{"compound": "rutile VO2", "space_group": "P42/mnm", "system": "(100) surface, 6.8 Å film", "method": "PET-OMat-S (machine-learned potential)", "surface energy γ [J/m²]": 1.04}
{"compound": "In₂PtRhBa(100)", "space_group": "P4/nmm", "system": "film 7.0 angstroms in thickness", "method": "r2SCAN+SOC", "remark": "doubtful: it includes the strain energy of another functional's geometry", "surface energy γ [J/m²]": 0.90}
{"compound": "Ir2NiO6", "space_group": "P42/mnm", "system": "(001) surface, 13.9 Å film", "method": "DFT (PBEsol)", "surface energy γ [J/m²]": 2.96}
{"compound": "CrV₄Ti(010)", "space_group": "C2/m", "system": "film 4.1 angstroms in thickness", "method": "HSE06 hybrid DFT", "remark": "doubtful: it includes the strain energy of another functional's geometry", "surface energy γ [J/m²]": 2.46}
{"compound": "Bi₃Sn₂Au₄(010)", "space_group": "C2/m", "system": "film 4.2 angstroms in thickness", "method": "DFT (PBEsol)", "surface energy γ [J/m²]": 0.47}
{"compound": "pilsenite (Bi₄Te₃)", "space_group": "R-3m", "system": "(11-20) face, film 4.5 angstroms in thickness", "method": "r2SCAN meta-GGA", "remark": "doubtful: it includes the strain energy of another functional's geometry", "surface energy γ [J/m²]": 0.30}
{"compound": "Tl₂GeF₆ (thallium hexafluorogermanate)", "space_group": "Fm-3m", "system": "(110) face, film 9.0 angstroms in thickness", "method": "DFT (PBEsol)", "surface energy γ [J/m²]": 0.12}
{"compound": "PtBa₂(11-20)", "space_group": "R-3m", "system": "film 9.0 angstroms in thickness", "method": "HSE06 hybrid DFT", "remark": "doubtful: it includes the strain energy of another functional's geometry", "surface energy γ [J/m²]": 0.48}
{"compound": "IrMgGe(100)", "space_group": "P4/nmm", "system": "film 10.2 angstroms in thickness", "method": "TM", "remark": "doubtful: it includes the strain energy of another functional's geometry", "surface energy γ [J/m²]": 1.66}
{"compound": "Ta₂Ti(110)", "space_group": "I4/mmm", "system": "film 7.0 angstroms in thickness", "method": "EAM (force field)", "surface energy γ [J/m²]": 1.79}
{"compound": "InCuSc(11-20)", "space_group": "P6₃/mmc", "system": "film 6.7 angstroms in thickness", "method": "HISS", "remark": "doubtful: it includes the strain energy of another functional's geometry", "surface energy γ [J/m²]": 1.48}
{"compound": "Zn₃La₂Mg₃(11-20)", "space_group": "R3m", "system": "film 7.5 angstroms in thickness", "method": "r2SCAN meta-GGA", "surface energy γ [J/m²]": 0.96}